Simulation summary

We ran WC on Zn3Al3Ga2 in R-3m (remark: doubtful: the cell and its end members may not have kept one structure) and found that its enthalpy of mixing ΔH_mix from the R-3m end members Zn3Ga5 and Zn3Al5 is 6.159 meV/atom.

We ran DFT-r2SCAN on Zn3Al4Ga in R-3m (remark: doubtful: the cell and its end members may not have kept one structure) and found that its enthalpy of mixing ΔH_mix from the R-3m end members Zn3Ga5 and Zn3Al5 is -1.119 meV/atom.